compound  symmetry  theory  formation energy per atom [eV atom⁻¹]
tetragonal Ru4NiAl5  P4/mmm, no. 123  r2SCAN-L  -0.7